DFT results

RS-DDH predicts that cubic MnTiF6 (manganese fluorotitanate) (space group Fm-3m, #225) has a calculated E_gap of 5.11 eV.

PBEsol gives tetragonal CoMgMnPt (space group P-42m, #111) an electronic density of states near the Fermi level (within about 0.4 eV) of 0.813 states/eV per atom, a near-EF spin polarization of 19.55 % and an energy relative to the ordered F-43m structure of 15.55 meV atom⁻¹.

r²SCAN-L predicts that tetragonal AuCu9Ni2 (space group P4/mmm, #123) has a calculated E_gap of 0.00 eV.

r²SCAN gives orthorhombic Al8CoCu4Rh3 (space group Imm2, #44) (+1.5% (001) biaxial strain) (remark: doubtful) a strain energy of 6.589 meV atom⁻¹.